Computed values

formula  space group  method  Curie temperature T_C [K]  magnetic ordering temperature in the mean-field approximation [K]  Θ_CW [K]  bandwidth of the spin-wave dispersion [meV]  magnon stiffness constant D [meV Å²]  exchange stiffness [pJ/m]
WP2O7  P21  r2SCAN+U  6.5  10  10  5.0  9.4  0.05